Relaxed structures from a DFT study of these cases:
- Sc in place of one Pd atom in the top plane of the Pd(111) surface
- Sc in place of one Pd atom 2.3 Å below the Pd(111) surface
- Sc in place of one Pd atom 4.5 Å below the Pd(111) surface

They can include metastable forms, forms that only their symmetry keeps from distorting, and reference structures, such as a clean host or a free molecule. Many lattices were held, and may come from another functional. Learned potentials proposed many of the starting structures, and made any amorphous part.

A slab (53 Pd and 1 Sc atoms), relaxed in rev-vdW-DF2 with the first 18 atoms held:
54
Lattice="8.2915 0 0 -4.1457 7.1806 0 0 0 24.8" pbc="T T F"
Pd 0 1.596 5.5
Pd 2.764 1.596 5.5
Pd 5.528 1.596 5.5
Pd -1.382 3.989 5.5
Pd 1.382 3.989 5.5
Pd 4.146 3.989 5.5
Pd -2.764 6.383 5.5
Pd 0 6.383 5.5
Pd 2.764 6.383 5.5
Pd 1.382 0.798 7.757
Pd 4.146 0.798 7.757
Pd 6.91 0.798 7.757
Pd 0 3.191 7.757
Pd 2.764 3.191 7.757
Pd 5.528 3.191 7.757
Pd -1.382 5.585 7.757
Pd 1.382 5.585 7.757
Pd 4.146 5.585 7.757
Pd 2.762 0.001 10.003
Pd 5.528 0.001 10.003
Pd 8.291 0 10.005
Pd 1.382 2.392 10.003
Pd 4.145 2.393 10.01
Pd 6.908 2.392 10.003
Pd 0 4.787 9.983
Pd 2.765 4.787 10.003
Pd 5.526 4.787 10.003
Pd -1.381 3.989 12.241
Pd 1.379 3.989 12.241
Pd -0.001 6.379 12.241
Pd -0.001 1.592 12.259
Pd 2.764 1.595 12.269
Pd 5.524 1.595 12.269
Pd 4.144 3.986 12.269
Pd -2.767 6.382 12.259
Pd 2.764 6.382 12.259
Pd 1.383 0.797 14.515
Pd 4.142 0.798 14.535
Pd 6.902 0.797 14.515
Pd -0.003 3.19 14.496
Pd 2.764 3.186 14.536
Pd 5.521 3.186 14.535
Pd -1.383 5.58 14.496
Pd 1.377 5.58 14.497
Pd 4.142 5.577 14.515
Pd -0.004 4.782 16.749
Pd 2.762 0.005 16.779
Pd 5.52 0.005 16.779
Pd 1.388 2.385 16.779
Sc 4.142 2.388 16.769
Pd 6.895 2.385 16.778
Pd 2.767 4.773 16.779
Pd 5.515 4.774 16.778
Pd 4.141 7.174 16.756

A slab (53 Pd and 1 Sc atoms), relaxed in rev-vdW-DF2 with the first 18 atoms held:
54
Lattice="8.2915 0 0 -4.1457 7.1806 0 0 0 24.8" pbc="T T F"
Pd 0 1.596 5.5
Pd 2.764 1.596 5.5
Pd 5.528 1.596 5.5
Pd -1.382 3.989 5.5
Pd 1.382 3.989 5.5
Pd 4.146 3.989 5.5
Pd -2.764 6.383 5.5
Pd 0 6.383 5.5
Pd 2.764 6.383 5.5
Pd 1.382 0.798 7.757
Pd 4.146 0.798 7.757
Pd 6.91 0.798 7.757
Pd 0 3.191 7.757
Pd 2.764 3.191 7.757
Pd 5.528 3.191 7.757
Pd -1.382 5.585 7.757
Pd 1.382 5.585 7.757
Pd 4.146 5.585 7.757
Pd 0.001 0.002 10.005
Pd 2.766 0.001 10.01
Pd 5.528 0.001 10.01
Pd -1.377 2.396 9.997
Pd 1.379 2.396 9.997
Pd 4.147 2.393 10.011
Pd -2.762 4.787 10.005
Pd 0.001 4.783 9.997
Pd 2.764 4.787 10.005
Pd 0.003 1.597 12.262
Pd 2.773 1.593 12.269
Pd 5.525 1.593 12.27
Pd -1.379 3.99 12.263
Pd 1.385 3.99 12.262
Pd 4.149 3.987 12.26
Pd -2.757 6.385 12.26
Pd 0.004 6.39 12.27
Pd 2.764 6.385 12.26
Pd 1.402 0.797 14.512
Pd 6.899 0.797 14.512
Pd 0.004 3.192 14.511
Pd 2.777 3.18 14.512
Pd 5.523 3.18 14.512
Pd -1.371 5.6 14.512
Pd 1.381 5.6 14.512
Pd 4.15 5.586 14.493
Sc 4.15 0.799 14.608
Pd 0.006 0.001 16.756
Pd 2.767 0 16.815
Pd 5.535 0 16.814
Pd -1.382 2.392 16.771
Pd 1.393 2.391 16.772
Pd 4.151 2.398 16.815
Pd -2.759 4.789 16.756
Pd 0.005 4.793 16.771
Pd 2.77 4.789 16.756

A slab (53 Pd and 1 Sc atoms), relaxed in rev-vdW-DF2 with the first 18 atoms held:
54
Lattice="8.2915 0 0 -4.1457 7.1806 0 0 0 24.8" pbc="T T F"
Pd 0 1.596 5.5
Pd 2.764 1.596 5.5
Pd 5.528 1.596 5.5
Pd -1.382 3.989 5.5
Pd 1.382 3.989 5.5
Pd 4.146 3.989 5.5
Pd -2.764 6.383 5.5
Pd 0 6.383 5.5
Pd 2.764 6.383 5.5
Pd 1.382 0.798 7.757
Pd 4.146 0.798 7.757
Pd 6.91 0.798 7.757
Pd 0 3.191 7.757
Pd 2.764 3.191 7.757
Pd 5.528 3.191 7.757
Pd -1.382 5.585 7.757
Pd 1.382 5.585 7.757
Pd 4.146 5.585 7.757
Pd 1.383 2.394 10.011
Pd 4.146 2.39 10.012
Pd 6.908 2.394 10.01
Pd -2.761 4.788 10.012
Pd 0 4.791 10.013
Pd 2.761 4.788 10.012
Pd -1.379 7.178 10.012
Pd 1.378 7.178 10.012
Pd 4.145 7.179 10.01
Pd -0.001 1.595 12.264
Pd 2.769 1.585 12.268
Pd 5.521 1.585 12.268
Pd -1.377 3.998 12.268
Pd 1.376 3.998 12.268
Pd 4.145 3.988 12.266
Pd -2.753 6.381 12.268
Sc -0.001 6.381 12.288
Pd 2.752 6.381 12.268
Pd 1.384 0.795 14.513
Pd 4.145 0.802 14.524
Pd 6.907 0.795 14.513
Pd 0 3.193 14.513
Pd 2.766 3.192 14.522
Pd 5.524 3.192 14.522
Pd -1.386 5.582 14.523
Pd 1.385 5.582 14.524
Pd 4.145 5.581 14.522
Pd 1.382 2.393 16.778
Pd 4.145 2.406 16.809
Pd 6.908 2.393 16.777
Pd -0.001 4.787 16.779
Pd 2.774 4.781 16.809
Pd 5.516 4.78 16.809
Pd -1.382 7.179 16.78
Pd 1.38 7.18 16.779
Pd 4.145 7.179 16.777
